First-principles data

| compound | case | method | shortest Rh–Rh bond [angstrom] | longest Rh-Rh bond distance [angstrom] | interatomic distance of the Rh-C bond (substrate to adsorbate) [angstrom] |
|---|---|---|---|---|---|
| pristine rhodium (111) substrate | surface Rh atom (bonded to 9 Rh, and to C of the adsorbate; 0.1 Å above the adsorbate-free surface's top heavy atom; one of 3 alike) beside intact adsorbed CO, θ = 1.01 nm⁻² | r2SCAN+rVV10 | 2.65 | 2.75 | 2.06 |